Simulation summary

MgAl₂Se₄ (Ima2), Ima2-ordered | PET-OMat-S (machine-learned potential) | configurational energy (P4̄2m ordering taken as zero): 28.24 meV atom⁻¹